Computed values

nickel monoaluminide (#166) was studied in SCAN (remark: doubtful: it includes the strain energy of another functional's geometry), where its formation energy equals -0.48 eV atom⁻¹. In the lab, NiAl (Pm-3m) shows a formation enthalpy of -118 kJ/mol (ordered).
W₂Rh₂CoAl₅ (#2) (ordered P1̄ structure) was studied in optPBE-vdW (remark: doubtful: it includes the strain energy of another functional's geometry), where its formation energy equals -0.46 eV atom⁻¹.
MnNiSb2 (P-3m1) was studied in r2SCAN (remark: not the ground state), where its formation energy equals -0.21 eV atom⁻¹.
SrPdFeSb₂ (#22) was studied in r2SCAN (remark: doubtful: it includes the strain energy of another functional's geometry), where its formation energy equals -0.55 eV atom⁻¹.
Sr₃GeS (#221) was studied in PBEsol, where its formation energy equals -0.91 eV atom⁻¹.
Within HSE06, tin(II) telluride (#216) (remark: doubtful: it includes the strain energy of another functional's geometry) is found to have a formation energy of 0.03 eV atom⁻¹. In experiments on SnTe (NaCl structure (B1), Fm-3m), the formation enthalpy is -61.2 kJ/mol (298 K).
MgAuAs (#194) was studied in r2SCAN, where its formation energy equals -0.27 eV atom⁻¹.
Within PBE+U, LiYCr2O6 (Pmn21) is found to have a formation energy of -2.55 eV atom⁻¹.
Mn₃Sb (#63) was studied in MACE-MPA-0 (machine-learned potential), where its formation energy equals 0.04 eV atom⁻¹.
Within MS1, Sn₇Pb₇Si₂ (#156) (remark: doubtful: it includes the strain energy of another functional's geometry) is found to have a formation energy of 0.22 eV atom⁻¹.
Within OFR2, MgAuSb (#186) is found to have a formation energy of -0.34 eV atom⁻¹.
Within PBEsol, Sr₄PSbICl (#1) is found to have a formation energy of -1.49 eV atom⁻¹.